Simulation summary

[r2SCAN+D4] Cu3AgCl4 (I-42m, #121): volume = 20.6 Å³ per atom
[PBEsol] Sn4PbSeTe4 (Cm, #8): volume = 30.5 Å³ per atom
[r2SCAN] MnGa2O4 (I-4, #82): volume = 13.5 Å³ per atom
[HSE06] LaScCu2O2Te2 (P4mm, #99): calculated band gap = 1.08 eV
[r2SCAN] ZrMo5Ge2 (P-4m2, #115): density of states within about 0.2 eV of the Fermi level = 0.458 states/eV per atom
[HSE06] BaPdGaSi2 (I4mm, #107): density of states within about 0.2 eV of the Fermi level = 0.274 states/eV per atom, shear modulus (Hill average) = 39.37 GPa, Young's modulus (Hill average) = 100.4 GPa, elastic constant C11 = 126.7 GPa, elastic constant C12 = 49.28 GPa, elastic constant C13 = 50.73 GPa
[GW (G₀W₀@HSE06)] BaS (P63/mmc, #194): calculated band gap = 3.57 eV [observed: BaS (Fm-3m): band gap 3.78 eV]
[r2SCAN] RbKLi2S2 (P4mm): volume = 22.6 Å³ per atom
[r2SCAN] BeZn3S2Se2 (Cmm2, #35), (001) in-plane biaxial strain of +0.5%: calculated smallest direct gap = 2.697 eV
[PBEsol] Ga2TaNbO8 (Cm, #8): volume = 12.5 Å³ per atom
[SevenNet-0 (machine-learned potential)] Ba3Ti2O7 (Fmm2, #42), -0.75% axial strain in the [010] direction: energy relative to the unstrained cell = 0.306 meV/atom, uniaxial stress, positive in tension = -0.877 GPa
[r2SCAN] ZrInZn2 (P4/mmm, #123) (remark: doubtful): mean Fermi velocity = 6.493 10⁵ m/s